HSE06 hybrid DFT run on missing O atom with F added, near the boundary of amorphous HfO2 on amorphous Al2O3, 0.1 angstroms inside the Al2O3 (amorphous) from interface 1 (remark: one site in one model; the defect moves or rebonds away from this site; a lower structure may be missing; includes a wider rearrangement of the stack; not checked against measurements) finished: energy to release F to an interstitial site 5.2 Å into amorphous HfO2, Fermi level at the VBM of amorphous HfO2 = -0.07 eV, Eb(F) referenced to F interstitial 5.2 Å inside a-HfO2, bound > 0, EF = midgap of a-HfO2 = -0.07 eV